Q: What does r2SCAN meta-GGA give for monoclinic ordered Hf₀.₅Zr₀.₅SnS₄ (#12)?
A: The m_h* (harmonic average over directions) is 0.734 mₑ.

Task: estimate the PBE+U result for trigonal In₂ScAlO₄ (#164) (remark: doubtful).
Answer: Voigt–Reuss–Hill shear modulus 63.22 GPa, Hill-averaged Young's modulus 162.3 GPa, C11 219.9 GPa, C12 85.78 GPa, C13 44.18 GPa and C33 347.8 GPa